Computed values

| formula | system | theory | remark | electron barrier Φe at the interface with negative bound polarization charge [eV] | n-type Schottky barrier with polarisation pointing towards the interface [eV] | hole SBH at the interface on the tail side of the polarization vector [eV] | hole injection barrier at the electrode to which the polarization points [eV] |
|---|---|---|---|---|---|---|---|
| wurtzite Al0.67Sc0.33N(0001) film sandwiched between Hf-terminated HfN(111) electrodes under short-circuit conditions | 8 cation planes thick, ordered alloy with zigzag chains of the rarer cation, rock-salt HfN strained to fit the film, abrupt single-domain model | PBEsol on r2SCAN+rVV10 geometries | the same calculation in HSE06 missed its lab check; a band edge is near the Fermi level in r2SCAN+rVV10, so carriers may spill into the film | 0.51 | 0.11 | 2.18 | 2.59 |
| wurtzite Al0.67Sc0.33N(0001) film sandwiched between Ta-terminated TaC(111) electrodes under short-circuit conditions | 8 cation planes thick, ordered alloy with zigzag chains of the rarer cation, rock-salt TaC strained to fit the film, abrupt single-domain model | RPBE on r2SCAN+rVV10 geometries | the same calculation in HSE06 missed its lab check; carriers spilled into the film in r2SCAN+rVV10, so barriers and fields reflect a pinned band edge, not the interface | 0.75 | -0.38 | 1.83 | 2.96 |
| a shorted capacitor of wurtzite ZnO (0001) between Si-ended CoSi2(111) electrodes | 8 cation planes thick, fluorite-type CoSi2 strained to fit the film, abrupt single-domain model | PBEsol on r2SCAN+rVV10 geometries | the same calculation in HSE06 missed its lab check; an electrode reconstructed; carriers spilled into the film in r2SCAN+rVV10, so barriers and fields reflect a pinned band edge, not the interface | -1.18 | -0.36 | 1.88 | 1.06 |
| tetragonal PbTiO3(001) thin film (space group P4mm) with platinum (001) top and bottom electrodes shorted together | 21 cation planes thick, ending in TiO2, fcc Pt strained to fit the film, abrupt single-domain model | TASK on r2SCAN+rVV10 geometries | the same calculation in HSE06 missed its lab check | 1.12 | 0.58 | 1.42 | 1.96 |
| a shorted capacitor of polar (Pca21) HfO2 (001) between Ru(0001) electrodes | 8 cation planes thick, hcp Ru strained to fit the film, abrupt single-domain model, polarization counted from cubic fluorite | LDA on r2SCAN+rVV10 geometries | the same calculation in HSE06 missed its lab check; the electrode is strained by up to 6.4% | 2.09 | 2.28 | 2.24 | 2.05 |
| short-circuited SrRuO3/BaTiO3/SrRuO3 (001) capacitor with a tetragonal P4mm film and SrO-terminated electrodes | 17 cation planes thick, ending in TiO2, at -0.6% biaxial strain, cubic perovskite SrRuO3 strained to fit the film, abrupt single-domain model | TASK on r2SCAN+rVV10 geometries | the same calculation in HSE06 missed its lab check; sensitive to spin | 1.41 | 0.42 | 1.21 | 2.20 |
| IrAl/Hf0.5Zr0.5O2/IrAl capacitor (polar Pca2_1 (001) film, (110) electrodes, short-circuited) | 8 cation planes thick, ordered alloy, CsCl-type IrAl strained to fit the film, abrupt single-domain model, polarization counted from cubic fluorite | TASK on r2SCAN+rVV10 geometries | the same calculation in HSE06 missed its lab check | 2.63 | 2.63 | 2.73 | 2.73 |
| zero-bias MIM junction of FE Hf0.5Zr0.5O2(111) (Pca2_1) with Ru(0001) on both sides | 6 cation planes thick, ordered alloy, hcp Ru strained to fit the film, abrupt single-domain model, polarization counted from cubic fluorite, with 1/2 O removed and 1/2 N added for each outermost cation at its top interface, polarized toward the top interface | PBEsol on r2SCAN+rVV10 geometries | the same calculation in HSE06 missed its lab check | 1.51 | 1.40 | 2.51 | 2.62 |
| (001)-oriented polar orthorhombic HfO2 (space group Pca2_1) between short-circuited nitrogen-terminated VN(111) electrodes | 8 cation planes thick, rock-salt VN strained to fit the film, abrupt single-domain model, polarization counted from cubic fluorite | LDA on r2SCAN+rVV10 geometries | the same calculation in HSE06 missed its lab check; an electrode reconstructed | 2.20 | 3.61 | 2.21 | 0.80 |
| a shorted capacitor of tetragonal (P4mm) BaTiO3 (001) between Ir-ended IrAl(001) electrodes | 16 cation planes thick, ending in TiO2 below and BaO above, CsCl-type IrAl strained to fit the film, abrupt single-domain model, polarized away from the top interface | r2SCAN+rVV10 | the same calculation in HSE06 missed its lab check; the electrode is strained by up to 6.2%; carriers spilled into the film in r2SCAN+rVV10, so barriers and fields reflect a pinned band edge, not the interface | -0.22 | -0.11 | 2.44 | 2.33 |
| short-circuited capacitor of tetragonal P4mm BaTiO3(001) with TiC(001) electrodes | 17 cation planes thick, ending in BaO, rock-salt TiC strained to fit the film, abrupt single-domain model | LDA on r2SCAN+rVV10 geometries | the same calculation in HSE06 missed its lab check; the electrode is strained by up to 8.2%; carriers spilled into the film in r2SCAN+rVV10, so barriers and fields reflect a pinned band edge, not the interface | -0.21 | -0.01 | 1.99 | 1.79 |
| Ta(001)/Pca2_1-Hf0.5Zr0.5O2(001)/Ta(001) junction in short circuit | 8 cation planes thick, ordered alloy, bcc Ta strained to fit the film, abrupt single-domain model, polarization counted from cubic fluorite | HSE06 band edges on the r2SCAN+rVV10 line-up | this method missed its lab check | 1.79 | 1.44 | 3.96 | 4.31 |
| zero-bias MIM junction of FE Hf0.5Zr0.5O2(001) (Pca2_1) with W(110) on both sides | 8 cation planes thick, ordered alloy, bcc W strained to fit the film, abrupt single-domain model, polarization counted from cubic fluorite, with 1/2 H added for each outermost cation at its top interface, polarized away from the top interface | LDA on r2SCAN+rVV10 geometries | the same calculation in HSE06 missed its lab check | 1.51 | 1.57 | 2.48 | 2.43 |
| a shorted capacitor of polar (Pca21) Hf0.5Zr0.5O2 (001) between Mo(110) electrodes | 8 cation planes thick, ordered alloy, bcc Mo strained to fit the film, abrupt single-domain model, polarization counted from cubic fluorite, with 1/2 O added and 1/2 H added for each outermost cation at its top interface, polarized toward the top interface | PBEsol with a finer k-mesh on r2SCAN+rVV10 geometries | the same calculation in HSE06 missed its lab check | 1.38 | 1.26 | 2.66 | 2.78 |
| (0001)-oriented wurtzite AlN between shorted (111)-oriented palladium electrodes | 8 cation planes thick, fcc Pd strained to fit the film, abrupt single-domain model | TASK on r2SCAN+rVV10 geometries | the same calculation in HSE06 missed its lab check | 4.53 | 4.10 | 1.47 | 1.90 |
| short-circuited SrIrO3/KNbO3/SrIrO3 (001) capacitor with a tetragonal P4mm film and SrO-terminated electrodes | 17 cation planes thick, ending in NbO2, cubic perovskite SrIrO3 strained to fit the film, abrupt single-domain model | HSE06 band edges on the r2SCAN+rVV10 line-up | this method missed its lab check; sensitive to the k-mesh; carriers spilled into the film in r2SCAN+rVV10, so barriers and fields reflect a pinned band edge, not the interface | 0.30 | -0.29 | 2.60 | 3.20 |